First-principles data

RbLiTiF₆ (rubidium lithium titanium fluoride) [P312] by GGA-PBEsol (remark: doubtful) → hole mass (harmonic mean over directions) 6.099 m_e
La₂Zr₂O₇ (lanthanum zirconium oxide) [C2/m], biaxially strained by +1.5% in the (001) plane by GGA-PBEsol → hole mass (harmonic mean over directions) 1.666 m_e, energy relative to the unstrained cell 3.638 meV/atom, mean in-plane stress, positive in tension 2.258 GPa
SiO₂ [P6₃22] by mBJ (remark: doubtful) → hole mass (harmonic mean over directions) 2.140 m_e
Mg2CdHgTe4 [I-4], -1.5% biaxial strain in the (001) plane by GLLB-SC → hole mass (harmonic mean over directions) 0.347 m_e